Compound; Space group; Theory; Result
LiMgAlF₆; P3̄1c; hybrid DFT (HSE06); calculated smallest valence-to-conduction band separation at the same k-point 10.34 eV
Ti2Fe2GeAs; Pmc21; DFT (r2SCAN); heat of formation -0.6 eV per atom